Computed values

| crystal | symmetry | case | theory | remark | net magnetic moment μ [μ_B/atom] |
|---|---|---|---|---|---|
| MnFeIr$_6$ | P4/mmm, tetragonal | - | PBEsol | - | 0.5 |
| UCu$_2$P$_2$ (11-20) | P-3m1, trigonal | film 3.8 angstroms in thickness | r2SCAN | - | 0.5 |
| MgCo$_5$Ga$_4$ (110) | P4/mmm, tetragonal | film 8.1 angstroms in thickness | HSE06 | - | 0.8 |
| Ba$_3$FeTa$_2$O$_9$ | P-3m1, trigonal | - | PBEsol+SOC | - | 0.3 |
| MnPt$_6$Ni$_5$ | P2/m, monoclinic | - | HISS | - | 1.0 |
| FeCo3Ga2 | P4/mmm | (110) surface, 4.0 Å film | HSE06 | - | 1.3 |
| Rh$_7$Ni$_2$ | P-31m, trigonal | - | vdW-DF-C09 | - | 0.1 |
| FeCoPt (100) | Imm2, orthorhombic | film 5.3 angstroms in thickness | PBEsol | - | 1.7 |
| Mn$_3$Fe$_2$Co | - | (010) thin film, about 8 Å thick, orientation given in the ordered crystal's axes, with platinum in place of the outermost manganese | HSE06 | - | 2.6 |
| Mn$_2$Fe$_3$Ni$_2$ | C2/m, monoclinic | - | SCAN+rVV10 | not the ground state | 2.1 |
| SrCuMnSe3 | P21/m | - | HISS | - | 0.7 |
| PuGa2 | Fd-3m | - | TM | - | 1.8 |